Crystal	Symmetry	Case	Method	Result	observed
trigonal Sn2AuAg	P-3m1	-	WC	DOS within ~0.2 eV of EF 0.354 states/eV per atom; mean carrier speed at the Fermi energy 10.50 10⁵ m/s	-
fluorite calcium fluoride	-	4 GPa	r²SCAN	theoretical energy band gap 8.19 eV	CaF2 (Fm-3m) at ambient pressure: band gap 12.0 eV (approximate value)
B1 tantalum monocarbide	-	-	GGA-PBEsol	bulk modulus 347 GPa	bulk modulus 330 GPa
tetragonal Zn2TeSe	P-4m2	-	LDA	average volume per atom 24.3 Å³/atom	-